Simulation summary

We ran GGA-PBEsol on a sheet of ReTe2 and found that its E_vac − EF is 3.13 eV. When Mn2PtNi5 (space group Pmmm) (+1% uniaxial strain along [100]) is calculated with WC, the net magnetic moment μ is 1.11 μ_B/atom.